compound	space group	case	method	result
rhombohedral FeMn4V5 (10-10)	R-3m	-	r2SCAN meta-GGA	electron work function 3.90 eV
tetragonal Co2Y2CaSi3O12	I4_1/acd	neutral O-site vacancy (V_O)	r²SCAN+U	total magnetic moment change ΔM upon vacancy formation 0.00 μ_B
hexagonal AlPtFe	P6_3/mmc	-	r2SCAN meta-GGA	volume per atom 14.1 Å³ per atom
orthorhombic Cu2KBS3	Pnma	-	HSE06+D3	formation energy -0.64 eV atom⁻¹